Relaxed structures from a DFT study of AlH(CH3)2 adsorbed on Al-terminated RuAl(100) precovered with 1.9 tmm per nm²

They can include metastable forms and reference structures, such as a clean host or a free molecule. Learned potentials proposed many of the starting structures, and made any amorphous part.

A slab (Al49C10H19Ru36), relaxed in rev-vdW-DF2 with the first 48 atoms held:
114
Lattice="10.7907 0 0 -4.1503 9.9606 0 0 0 27.5" pbc="T T F"
Al 0 0 6
Al 4.15 0.83 6
Al 8.3 1.66 6
Al 1.66 2.49 6
Al 5.81 3.32 6
Al -0.83 4.15 6
Al 3.32 4.98 6
Al 7.471 5.81 6
Al 0.83 6.64 6
Al 4.98 7.471 6
Al -1.66 8.3 6
Al 2.49 9.131 6
Ru 2.075 0.415 7.496
Ru 6.225 1.245 7.496
Ru -0.415 2.075 7.496
Ru 3.735 2.905 7.496
Ru 7.886 3.735 7.496
Ru 1.245 4.565 7.496
Ru 5.395 5.395 7.496
Ru -1.245 6.225 7.496
Ru 2.905 7.056 7.496
Ru 7.055 7.886 7.496
Ru 0.415 8.716 7.496
Ru 4.565 9.546 7.496
Al 0 0 8.993
Al 4.15 0.83 8.993
Al 8.3 1.66 8.993
Al 1.66 2.49 8.993
Al 5.81 3.32 8.993
Al -0.83 4.15 8.993
Al 3.32 4.98 8.993
Al 7.471 5.81 8.993
Al 0.83 6.64 8.993
Al 4.98 7.471 8.993
Al -1.66 8.3 8.993
Al 2.49 9.131 8.993
Ru 2.075 0.415 10.489
Ru 6.225 1.245 10.489
Ru -0.415 2.075 10.489
Ru 3.735 2.905 10.489
Ru 7.886 3.735 10.489
Ru 1.245 4.565 10.489
Ru 5.395 5.395 10.489
Ru -1.245 6.225 10.489
Ru 2.905 7.056 10.489
Ru 7.055 7.886 10.489
Ru 0.415 8.716 10.489
Ru 4.565 9.546 10.489
Al 10.767 0.01 11.945
Al 4.193 0.841 11.99
Al 8.272 1.658 12.01
Al 1.674 2.465 11.954
Al 5.831 3.312 12.011
Al -0.853 4.171 11.978
Al 3.343 4.996 11.975
Al 7.455 5.762 11.991
Al 0.836 6.661 11.973
Al 4.969 7.471 11.975
Al -1.635 8.288 11.965
Al 2.458 9.141 12.016
Ru 1.263 4.534 13.42
Ru 7.069 7.849 13.426
Ru 2.067 0.379 13.455
Ru -0.387 2.132 13.493
Ru 3.707 2.942 13.51
Ru -1.286 6.241 13.531
Ru 4.534 9.531 13.503
Ru 7.937 3.73 13.563
Ru 5.358 5.45 13.578
Ru 2.961 7.037 13.562
Ru 0.378 8.712 13.557
Ru 6.251 1.232 13.816
Al 0.823 6.609 14.693
Al 6.626 9.957 14.655
Al 4.04 0.838 14.761
Al 5.782 3.419 14.767
Al 8.488 1.683 14.906
Al 1.664 2.415 14.905
Al 2.491 8.991 14.925
Al -0.713 4.221 14.985
Al 3.208 4.971 15.023
Al 7.471 5.748 14.951
Al 5.108 7.543 15.009
Al -1.773 8.294 15.006
Al 6.493 1.134 16.467
H 8.198 1.549 16.631
H 2.706 8.122 16.944
C 1.601 2.522 17.033
C -0.005 4.396 17.029
C 5.798 7.766 17.044
C -2.476 8.209 17.041
C 1.364 3.926 17.13
C 2.503 4.827 17.062
C 7.418 5.906 17.083
C 7.174 7.308 17.143
C 2.418 9.149 17.239
H 0.771 1.869 17.332
H -0.14 5.446 17.325
H 5.651 8.823 17.313
H -2.695 9.245 17.336
H 2.579 2.169 17.379
H 6.595 5.254 17.398
H 8.399 5.56 17.421
H 2.278 5.851 17.392
H -0.719 3.745 17.559
H 3.382 4.434 17.596
H 5.102 7.125 17.607
H -1.597 7.832 17.586
H 5.428 3.242 17.659
H 1.428 9.05 17.715
C 5.596 2.178 17.899
H 3.161 9.398 18.018
H 4.611 1.751 18.15
H 6.21 2.147 18.815

A slab (Al49C10H19Ru36), relaxed in rev-vdW-DF2 with the first 48 atoms held:
114
Lattice="10.7907 0 0 -4.1503 9.9606 0 0 0 27.5" pbc="T T F"
Al 0 0 6
Al 4.15 0.83 6
Al 8.3 1.66 6
Al 1.66 2.49 6
Al 5.81 3.32 6
Al -0.83 4.15 6
Al 3.32 4.98 6
Al 7.471 5.81 6
Al 0.83 6.64 6
Al 4.98 7.471 6
Al -1.66 8.3 6
Al 2.49 9.131 6
Ru 2.075 0.415 7.496
Ru 6.225 1.245 7.496
Ru -0.415 2.075 7.496
Ru 3.735 2.905 7.496
Ru 7.886 3.735 7.496
Ru 1.245 4.565 7.496
Ru 5.395 5.395 7.496
Ru -1.245 6.225 7.496
Ru 2.905 7.056 7.496
Ru 7.055 7.886 7.496
Ru 0.415 8.716 7.496
Ru 4.565 9.546 7.496
Al 0 0 8.993
Al 4.15 0.83 8.993
Al 8.3 1.66 8.993
Al 1.66 2.49 8.993
Al 5.81 3.32 8.993
Al -0.83 4.15 8.993
Al 3.32 4.98 8.993
Al 7.471 5.81 8.993
Al 0.83 6.64 8.993
Al 4.98 7.471 8.993
Al -1.66 8.3 8.993
Al 2.49 9.131 8.993
Ru 2.075 0.415 10.489
Ru 6.225 1.245 10.489
Ru -0.415 2.075 10.489
Ru 3.735 2.905 10.489
Ru 7.886 3.735 10.489
Ru 1.245 4.565 10.489
Ru 5.395 5.395 10.489
Ru -1.245 6.225 10.489
Ru 2.905 7.056 10.489
Ru 7.055 7.886 10.489
Ru 0.415 8.716 10.489
Ru 4.565 9.546 10.489
Al -1.663 8.301 11.948
Al 4.163 0.822 11.964
Al 8.287 1.64 12.011
Al 1.647 2.508 11.951
Al 5.85 3.327 11.983
Al -0.814 4.117 11.971
Al 3.329 5.006 11.991
Al 7.441 5.815 11.976
Al 0.847 6.67 11.98
Al 4.942 7.475 12.012
Al 2.526 9.116 12.01
Al 6.611 9.945 11.992
Ru 3.77 2.914 13.427
Ru -1.237 6.188 13.427
Ru 2.099 0.428 13.473
Ru 6.191 1.257 13.532
Ru -0.427 2.047 13.497
Ru 7.917 3.802 13.528
Ru 1.238 4.624 13.521
Ru 7.043 7.872 13.501
Ru 0.401 8.746 13.516
Ru 5.412 5.352 13.571
Ru 2.85 6.985 13.612
Ru 4.579 9.543 13.793
Al 1.66 2.522 14.662
Al -1.662 8.285 14.684
Al 4.979 7.348 14.798
Al 2.395 9.108 14.792
Al 0.142 0.014 14.887
Al 8.253 1.802 14.852
Al 5.881 3.329 14.942
Al -0.785 4.087 14.926
Al 4.103 0.931 14.991
Al 3.317 4.845 15.021
Al 7.583 5.862 15.007
Al 0.701 6.661 15.014
Al 4.684 9.801 16.449
H 8.364 1.51 16.585
H 1.029 0.105 16.879
C 3.907 1.588 17.034
C 3.384 4.087 17.045
C -2.478 6.086 17.031
C 4.322 2.979 17.137
C 5.713 3.272 17.073
C -0.837 4.239 17.057
C -1.096 5.638 17.136
C 0.025 6.554 17.055
C 10.77 0.002 17.218
H 2.865 1.411 17.339
H 2.354 3.827 17.328
H -2.622 7.142 17.304
H 6.403 2.485 17.397
H 9.141 3.569 17.359
H 0.15 3.905 17.399
H 6.005 4.276 17.397
H -0.204 7.584 17.365
H 4.585 0.908 17.572
H 3.722 4.972 17.607
H 7.632 5.449 17.615
H 0.924 6.183 17.571
H 2.525 8.863 17.645
C 3.613 8.862 17.837
H 6.631 9.053 17.845
H -0.177 0.879 17.869
H 3.909 7.803 17.935
H 3.765 9.346 18.817

A slab (Al49C10H19Ru36), relaxed in rev-vdW-DF2 with the first 48 atoms held:
114
Lattice="10.7907 0 0 -4.1503 9.9606 0 0 0 27.5" pbc="T T F"
Al 0 0 6
Al 4.15 0.83 6
Al 8.3 1.66 6
Al 1.66 2.49 6
Al 5.81 3.32 6
Al -0.83 4.15 6
Al 3.32 4.98 6
Al 7.471 5.81 6
Al 0.83 6.64 6
Al 4.98 7.471 6
Al -1.66 8.3 6
Al 2.49 9.131 6
Ru 2.075 0.415 7.496
Ru 6.225 1.245 7.496
Ru -0.415 2.075 7.496
Ru 3.735 2.905 7.496
Ru 7.886 3.735 7.496
Ru 1.245 4.565 7.496
Ru 5.395 5.395 7.496
Ru -1.245 6.225 7.496
Ru 2.905 7.056 7.496
Ru 7.055 7.886 7.496
Ru 0.415 8.716 7.496
Ru 4.565 9.546 7.496
Al 0 0 8.993
Al 4.15 0.83 8.993
Al 8.3 1.66 8.993
Al 1.66 2.49 8.993
Al 5.81 3.32 8.993
Al -0.83 4.15 8.993
Al 3.32 4.98 8.993
Al 7.471 5.81 8.993
Al 0.83 6.64 8.993
Al 4.98 7.471 8.993
Al -1.66 8.3 8.993
Al 2.49 9.131 8.993
Ru 2.075 0.415 10.489
Ru 6.225 1.245 10.489
Ru -0.415 2.075 10.489
Ru 3.735 2.905 10.489
Ru 7.886 3.735 10.489
Ru 1.245 4.565 10.489
Ru 5.395 5.395 10.489
Ru -1.245 6.225 10.489
Ru 2.905 7.056 10.489
Ru 7.055 7.886 10.489
Ru 0.415 8.716 10.489
Ru 4.565 9.546 10.489
Al 1.636 2.49 11.946
Al 5.812 3.331 11.948
Al 4.168 0.822 11.956
Al 8.283 1.621 11.985
Al -0.797 4.15 11.964
Al 3.329 5.019 11.993
Al 7.451 5.837 11.981
Al 0.846 6.661 11.987
Al 4.961 7.512 12.038
Al -1.663 8.258 11.979
Al 2.523 9.104 12.016
Al 6.612 9.939 12.004
Ru 2.086 0.373 13.42
Ru 7.927 3.732 13.424
Ru 6.197 1.255 13.519
Ru -0.473 2.071 13.52
Ru 3.734 2.872 13.453
Ru 1.267 4.58 13.481
Ru 5.4 5.431 13.508
Ru -1.293 6.176 13.516
Ru 0.382 8.749 13.515
Ru 7.091 7.885 13.595
Ru 4.613 9.607 13.645
Ru 2.935 7.046 13.822
Al 1.638 2.472 14.659
Al 5.816 3.346 14.684
Al 0.724 6.641 14.739
Al 2.459 9.231 14.795
Al -0.751 4.146 14.928
Al 3.362 4.799 14.882
Al 0.133 0.073 15.012
Al 4.046 0.842 14.981
Al 8.238 1.765 15.022
Al 7.467 5.678 14.988
Al 5.121 7.523 14.954
Al -1.647 8.228 14.954
Al 3.114 6.83 16.472
H 3.339 5.087 16.609
C 0.87 0.356 17.035
C 3.38 0.786 17.024
C 7.531 4.926 17.024
H 6.016 7.614 16.952
C 8.087 2.442 17.06
C 8.485 3.835 17.136
C -0.916 4.15 17.054
C -1.674 8.446 17.078
C -1.909 9.852 17.134
C 4.961 7.454 17.244
H 0.737 1.418 17.284
H 3.171 1.826 17.313
H 6.499 4.649 17.287
H 7.052 2.247 17.373
H -0.218 3.387 17.416
H -0.636 5.165 17.359
H -2.502 7.814 17.419
H -0.697 8.104 17.432
H 4.267 0.406 17.554
H 8.788 1.768 17.576
H 7.848 5.807 17.602
H -3.979 9.7 17.62
H 4.662 8.374 17.772
H 0.922 6.729 17.909
H 5.025 6.63 17.978
C 1.878 7.275 17.955
H 1.641 8.351 18.003
H 2.355 7 18.911

A slab (Al49C10H19Ru36), relaxed in rev-vdW-DF2 with the first 48 atoms held:
114
Lattice="10.7907 0 0 -4.1503 9.9606 0 0 0 27.5" pbc="T T F"
Al 0 0 6
Al 4.15 0.83 6
Al 8.3 1.66 6
Al 1.66 2.49 6
Al 5.81 3.32 6
Al -0.83 4.15 6
Al 3.32 4.98 6
Al 7.471 5.81 6
Al 0.83 6.64 6
Al 4.98 7.471 6
Al -1.66 8.3 6
Al 2.49 9.131 6
Ru 2.075 0.415 7.496
Ru 6.225 1.245 7.496
Ru -0.415 2.075 7.496
Ru 3.735 2.905 7.496
Ru 7.886 3.735 7.496
Ru 1.245 4.565 7.496
Ru 5.395 5.395 7.496
Ru -1.245 6.225 7.496
Ru 2.905 7.056 7.496
Ru 7.055 7.886 7.496
Ru 0.415 8.716 7.496
Ru 4.565 9.546 7.496
Al 0 0 8.993
Al 4.15 0.83 8.993
Al 8.3 1.66 8.993
Al 1.66 2.49 8.993
Al 5.81 3.32 8.993
Al -0.83 4.15 8.993
Al 3.32 4.98 8.993
Al 7.471 5.81 8.993
Al 0.83 6.64 8.993
Al 4.98 7.471 8.993
Al -1.66 8.3 8.993
Al 2.49 9.131 8.993
Ru 2.075 0.415 10.489
Ru 6.225 1.245 10.489
Ru -0.415 2.075 10.489
Ru 3.735 2.905 10.489
Ru 7.886 3.735 10.489
Ru 1.245 4.565 10.489
Ru 5.395 5.395 10.489
Ru -1.245 6.225 10.489
Ru 2.905 7.056 10.489
Ru 7.055 7.886 10.489
Ru 0.415 8.716 10.489
Ru 4.565 9.546 10.489
Al 0.819 6.638 11.938
Al -1.658 8.289 11.938
Al 10.772 0.024 11.974
Al 4.179 0.867 11.98
Al 8.281 1.69 12.048
Al 1.67 2.472 11.972
Al 5.844 3.314 12.047
Al -0.865 4.116 11.996
Al 3.35 4.973 11.979
Al 7.446 5.768 12
Al 4.962 7.461 11.975
Al 2.51 9.169 11.977
Ru 1.241 4.532 13.425
Ru 7.025 7.875 13.426
Ru 0.424 8.729 13.446
Ru 2.045 0.401 13.465
Ru 3.727 2.949 13.541
Ru -1.269 6.192 13.491
Ru 2.904 7.023 13.468
Ru 4.604 9.545 13.525
Ru -0.367 2.074 13.573
Ru 5.374 5.425 13.598
Ru 7.918 3.795 13.653
Ru 6.245 1.271 13.81
Al 4.04 0.816 14.74
Al 0.812 6.637 14.677
Al -1.657 8.286 14.678
Al 2.52 9.023 14.742
Al 8.475 1.686 14.927
Al 1.685 2.438 14.94
Al 5.785 3.45 14.949
Al 4.92 7.472 14.942
Al -0.724 4.183 15.019
Al 3.187 4.992 14.989
Al 7.463 5.94 15.024
Al -4.105 9.861 14.979
Al 6.408 1.388 16.47
H 8.145 1.581 16.654
H 5.554 4.23 16.963
C 2.451 4.942 17.027
C 7.411 6.719 17.045
C 6.872 9.21 17.026
C 1.664 2.599 17.068
C 1.356 3.992 17.138
C -0.036 4.39 17.051
C 5.072 7.523 17.071
C 6.467 7.821 17.136
C 5.818 3.205 17.289
H -0.231 5.432 17.342
H 2.18 5.974 17.294
H -2.346 6.991 17.304
H -2.878 9.405 17.322
H 0.882 1.913 17.41
H 2.67 2.307 17.392
H 4.769 6.527 17.413
H 4.394 8.317 17.406
H 6.179 9.892 17.544
H -0.713 3.701 17.58
H 3.334 4.622 17.6
H 7.093 5.843 17.63
H 2.06 8.944 17.582
C 5.882 0.012 17.809
H 4.955 2.879 17.894
H 0.632 9.929 17.911
H 6.679 3.359 17.963
H 6.297 0.273 18.797

A slab (Al49C10H19Ru36), relaxed in rev-vdW-DF2 with the first 48 atoms held:
114
Lattice="10.7907 0 0 -4.1503 9.9606 0 0 0 27.5" pbc="T T F"
Al 0 0 6
Al 4.15 0.83 6
Al 8.3 1.66 6
Al 1.66 2.49 6
Al 5.81 3.32 6
Al -0.83 4.15 6
Al 3.32 4.98 6
Al 7.471 5.81 6
Al 0.83 6.64 6
Al 4.98 7.471 6
Al -1.66 8.3 6
Al 2.49 9.131 6
Ru 2.075 0.415 7.496
Ru 6.225 1.245 7.496
Ru -0.415 2.075 7.496
Ru 3.735 2.905 7.496
Ru 7.886 3.735 7.496
Ru 1.245 4.565 7.496
Ru 5.395 5.395 7.496
Ru -1.245 6.225 7.496
Ru 2.905 7.056 7.496
Ru 7.055 7.886 7.496
Ru 0.415 8.716 7.496
Ru 4.565 9.546 7.496
Al 0 0 8.993
Al 4.15 0.83 8.993
Al 8.3 1.66 8.993
Al 1.66 2.49 8.993
Al 5.81 3.32 8.993
Al -0.83 4.15 8.993
Al 3.32 4.98 8.993
Al 7.471 5.81 8.993
Al 0.83 6.64 8.993
Al 4.98 7.471 8.993
Al -1.66 8.3 8.993
Al 2.49 9.131 8.993
Ru 2.075 0.415 10.489
Ru 6.225 1.245 10.489
Ru -0.415 2.075 10.489
Ru 3.735 2.905 10.489
Ru 7.886 3.735 10.489
Ru 1.245 4.565 10.489
Ru 5.395 5.395 10.489
Ru -1.245 6.225 10.489
Ru 2.905 7.056 10.489
Ru 7.055 7.886 10.489
Ru 0.415 8.716 10.489
Ru 4.565 9.546 10.489
Al 4.119 0.793 12.007
Al 8.303 1.67 11.954
Al 1.673 2.463 11.982
Al 5.793 3.309 11.962
Al -0.847 4.149 11.961
Al 3.34 4.992 11.959
Al 7.488 5.841 11.988
Al 0.825 6.669 11.994
Al 4.988 7.447 11.982
Al -1.65 8.332 12.021
Al 2.46 9.13 11.986
Al -4.12 9.951 11.991
Ru 1.245 4.566 13.427
Ru 4.57 9.519 13.436
Ru 6.209 1.226 13.506
Ru -0.375 2.05 13.515
Ru 3.709 2.886 13.529
Ru 7.863 3.759 13.485
Ru 5.428 5.392 13.501
Ru 2.899 7.098 13.535
Ru -1.224 6.237 13.551
Ru 7.034 7.906 13.569
Ru 0.464 8.679 13.645
Ru 2.011 0.457 13.661
Al 8.308 1.666 14.675
Al -0.832 4.104 14.736
Al 3.334 4.999 14.695
Al 4.143 0.818 14.825
Al 5.804 3.313 14.774
Al -1.671 8.302 14.821
Al 7.475 5.825 14.916
Al 4.971 7.409 14.935
Al 1.623 2.631 15.04
Al 0.896 6.524 15.011
Al 2.607 9.174 15.029
Al 6.5 9.953 15.046
H -1.311 5.108 16.413
H 7.522 5.748 16.677
H -1.269 3.328 17.021
C -0.854 4.342 17.088
C 1.089 5.84 17.076
C 4.943 7.535 17.064
C 3.28 9.362 17.064
C 5.782 9.855 17.076
C 1.408 3.32 17.151
C 0.581 4.495 17.189
C 4.664 8.929 17.158
H 2.15 5.952 17.335
H 7.257 0.445 17.364
H 9.682 0.921 17.383
H 4.148 6.853 17.388
H 5.943 7.213 17.373
H 2.434 3.45 17.52
H 0.929 2.421 17.568
H 0.475 6.585 17.6
H 2.589 8.688 17.594
H 6.668 9.495 17.621
H 6.97 3.127 18.244
Al 8.358 5.298 18.159
H -1.521 7.731 18.201
C 7.21 3.923 18.971
C -1.926 7.029 18.951
H 6.253 4.347 19.317
H -2.806 7.516 19.403
H -1.168 6.929 19.744
H 7.686 3.439 19.838

A slab (Al48C8H12Ru36), relaxed in rev-vdW-DF2 with the first 48 atoms held:
104
Lattice="10.7907 0 0 -4.1503 9.9606 0 0 0 27.5" pbc="T T F"
Al 0 0 6
Al 4.15 0.83 6
Al 8.3 1.66 6
Al 1.66 2.49 6
Al 5.81 3.32 6
Al -0.83 4.15 6
Al 3.32 4.98 6
Al 7.471 5.81 6
Al 0.83 6.64 6
Al 4.98 7.471 6
Al -1.66 8.3 6
Al 2.49 9.131 6
Ru 2.075 0.415 7.496
Ru 6.225 1.245 7.496
Ru -0.415 2.075 7.496
Ru 3.735 2.905 7.496
Ru 7.886 3.735 7.496
Ru 1.245 4.565 7.496
Ru 5.395 5.395 7.496
Ru -1.245 6.225 7.496
Ru 2.905 7.056 7.496
Ru 7.055 7.886 7.496
Ru 0.415 8.716 7.496
Ru 4.565 9.546 7.496
Al 0 0 8.993
Al 4.15 0.83 8.993
Al 8.3 1.66 8.993
Al 1.66 2.49 8.993
Al 5.81 3.32 8.993
Al -0.83 4.15 8.993
Al 3.32 4.98 8.993
Al 7.471 5.81 8.993
Al 0.83 6.64 8.993
Al 4.98 7.471 8.993
Al -1.66 8.3 8.993
Al 2.49 9.131 8.993
Ru 2.075 0.415 10.489
Ru 6.225 1.245 10.489
Ru -0.415 2.075 10.489
Ru 3.735 2.905 10.489
Ru 7.886 3.735 10.489
Ru 1.245 4.565 10.489
Ru 5.395 5.395 10.489
Ru -1.245 6.225 10.489
Ru 2.905 7.056 10.489
Ru 7.055 7.886 10.489
Ru 0.415 8.716 10.489
Ru 4.565 9.546 10.489
Al -0.007 0.015 11.956
Al 4.157 0.838 11.97
Al 8.305 1.668 11.972
Al 1.67 2.465 11.975
Al 5.821 3.344 11.994
Al -0.847 4.169 11.986
Al 3.342 4.996 11.99
Al 7.454 5.768 12.002
Al 0.835 6.657 11.98
Al 4.97 7.457 11.984
Al -1.644 8.288 11.975
Al 2.467 9.112 11.979
Ru 1.26 4.539 13.442
Ru 7.06 7.853 13.442
Ru 2.085 0.385 13.491
Ru 6.231 1.246 13.508
Ru -0.4 2.128 13.526
Ru 3.715 2.939 13.537
Ru 4.551 9.528 13.499
Ru 7.934 3.736 13.576
Ru 5.358 5.429 13.607
Ru -1.281 6.236 13.555
Ru 2.957 7.047 13.578
Ru 0.367 8.717 13.56
Al -0.001 0.003 14.678
Al 0.83 6.623 14.715
Al 4.138 0.852 14.773
Al 8.33 1.646 14.788
Al 5.81 3.331 14.773
Al 2.474 9.118 14.79
Al 1.673 2.413 14.925
Al -0.704 4.216 15.014
Al 3.214 4.972 15.035
Al 7.463 5.756 14.963
Al 5.096 7.527 15.034
Al -1.784 8.291 15.021
C 1.64 2.523 17.056
C 0.012 4.38 17.054
C 2.518 4.835 17.075
C 7.408 5.898 17.094
C 5.795 7.764 17.06
C -2.478 8.197 17.06
C 1.389 3.925 17.152
C 7.17 7.3 17.162
H 5.65 8.82 17.329
H 0.823 1.862 17.367
H 2.627 2.18 17.388
H 6.581 5.246 17.397
H -0.132 5.429 17.353
H 8.389 5.546 17.429
H 2.294 5.864 17.387
H -2.691 9.233 17.359
H -0.686 3.725 17.597
H 3.408 4.454 17.599
H 5.094 7.125 17.619
H -1.596 7.816 17.598
